Computed values

TeO2 (No. 96); GGA-PBEsol; Voigt–Reuss–Hill shear modulus 30.68 GPa; Young's modulus (Voigt–Reuss–Hill average) 75.06 GPa; second-order elastic constant C11 60.13 GPa; second-order elastic constant C12 42.56 GPa; second-order elastic constant C13 21.16 GPa; second-order elastic constant C33 123.2 GPa; vs expt.: shear modulus = 18.99 GPa (tetragonal, 298 K, Hill average from single-crystal constants, ultrasonic pulse), Young's modulus = 45 GPa, C11 = 56 GPa (paratellurite, single crystal, constant electric field), C12 = 48.6 GPa (paratellurite, 298 K), C13 = 21.2 GPa, C33 = 105.8 GPa (single crystal)
WO3 (No. 221), -0.8% biaxial strain parallel to (110); LDA; theoretical bandgap energy 0.5 eV; vs expt.: unstrained WO3 (phase not stated): band gap = 2.8 eV (indirect, approximate)
Ba2SrTi3O9 (Cmmm), -1.2% uniaxial strain along [010]; GGA-PBE (remark: doubtful); hole effective mass mh* harmonically averaged over directions 1.162 m_e
Al3PAs2 (No. 8); PBE+D3 (remark: doubtful); electron effective mass m* 0.32 m_e